Q: What does HSE06 give for monoclinic La2NbReN6 [#4]?
A: The theoretical energy band gap is 1.1 eV.